Simulation summary

Fe2CoNi2 (Cm), manganese-for-iron substitution (Mn_Fe) (next to 2 Co, 4 Fe and 6 Ni), x_Mn = 7.14% by PBE -> lattice constant a 8.366 Å, lattice constant b 2.509 Å, lattice constant c 6.200 Å, mean distance from the doped site to its 12 nearest neighbours 2.551 Å, change in volume per atom 0.304 %
GeAsSe, neutral Ge vacancy (site 1 of 2) in a sheet, 24-atom cell by HSE06@PBE -> electron affinity 4.07 eV
TaNbW2Mo2 (010) (Amm2), 4.5 Å slab by PBEsol -> mean distance to the nearest neighbour 2.599 Å, distance between the film's outermost nuclei 2.332 Å, shortest distance between two atoms 2.535 Å
Co2PtPd (Pmmm) by PBE -> Poisson's ratio (Hill average) 0.292, longitudinal speed of sound in a polycrystal 4.979 km/s, transverse speed of sound in a polycrystal 2.700 km/s, elastic Debye temperature 377.6 K
B2 VFe (110), 16.1 Å slab by r²SCAN+rVV10 (remark: doubtful) -> magnetic moment 0.30 μB/atom
YScN2 (110) (P4/mmm), 4.7 Å slab by HSE06 -> electron affinity 1.93 eV
hexagonal-diamond germanium (11-20) (P63/mmc), 8.0 Å film with H-terminated surfaces by HSEsol -> ionization potential 5.10 eV
Al2GeSiO7 (Cm), (010) surface, 11.8 Å film by r2SCAN -> electron affinity 3.71 eV
Al4GeO8 (C2/m) by PBE -> formation energy -2.70 eV/atom
ScNbSi4 (I4/mmm), molybdenum-for-niobium substitution (Mo_Nb), site fraction 1/4 by PBEsol -> lattice constant a 5.076 Å, lattice constant c 7.895 Å, mean distance from the doped site to its 8 nearest neighbours 2.631 Å, change in volume per atom -0.861 %
Mg2CdZnO4 (P3m1) by SevenNet-l3i5 (machine-learned potential) (remark: without LO-TO splitting) -> highest zone-center phonon 580 cm-1
HfSSe (P-6m2) by PW91 (remark: doubtful: the average over energy may be far from the value at the Fermi level itself, and can even change the other way) -> density of states within about 0.4 eV of the Fermi level 0.214 states/eV per atom
NaLiTa2O6 (R3) by PW91 -> calculated band gap 3.36 eV
Zr2TiSe6 (C2/m), lanthanum-for-zirconium substitution (La_Zr), site fraction 1/6 by vdW-DF-cx -> density of states within about 0.4 eV of the Fermi level 0.254 states/eV per atom
ordered W0.5Mo0.5Te2 (Pmn21) by PBE+D3(BJ) -> volume 24.5 Å³/atom
InGaPAs (Cm) by PBEsol -> calculated band gap 0.00 eV
VOTe (100) (Cmmm), 12.8 Å slab by PBE -> surface energy 0.16 J/m2
ordered In0.8Al0.2P (11-20) (R3m), 4.1 Å slab by LDA -> electron affinity 3.92 eV
Si2CGe (11-20) (P3m1), 6.8 Å slab by PBEsol (remark: doubtful: the gap is so narrow that the bands may be crossed or inverted) -> calculated smallest direct gap 0.488 eV
NaYS2 (sodium yttrium sulfide) (R-3m), (11-20) face, 5.9 Å slab by PBE (remark: doubtful: it includes the strain energy of another functional's geometry) -> surface energy 0.91 J/m2
HgTeWO6 (P-421m), vanadium-for-tellurium substitution, site fraction 1/4 by PBE -> calculated widest gap near the Fermi level 1.808 eV, calculated gap between filled and empty levels 0.018 eV
WMo2Si6 (C222), neutral silicon on the tungsten site (Si_W), 36-atom supercell, elemental reference states by PET-OMat-S (machine-learned potential) -> formation energy 4.18 eV
Re2Cr (0001) (P-3m1), 13.1 Å slab by PBEsol (remark: doubtful) -> work function 5.13 eV
Heusler TiFe2Sn (110) (Fm-3m), 8.4 Å slab by r2SCAN (remark: doubtful) -> magnetic moment 0.77 μB/atom